DFT results

## Cu2HgSiSTe3 (Cm, No. 8)
SevenNet-0 (machine-learned potential) results
bulk modulus B0: 41 GPa

## CdHg3Zn4Te8 (P3m1, No. 156)
SevenNet-0 (machine-learned potential) results
bulk modulus B0: 36 GPa

## Hf3Co4Ge4 (Immm, No. 71)
r²SCAN results
bulk modulus B0: 184 GPa

## Mo2CrPdN (P4/mmm)
MACE-MPA-0 (machine-learned potential) results
bulk modulus B0: 242 GPa

## Ag2SnTe3 (Cmc2_1, No. 36)
PET-MAD-S 1.6 (machine-learned potential) results
bulk modulus B0: 42 GPa

## LiSr2RuO6 (I4/m, No. 87)
r²SCAN results
bulk modulus B0: 100 GPa

## MgTa3Fe8 (R3m, No. 160)
MACE-MPA-0 (machine-learned potential) results
bulk modulus B0: 183 GPa

## AlInSe3 (R3m, No. 160)
PET-OMAD-S+D3(BJ) (machine-learned potential) results
bulk modulus B0: 46 GPa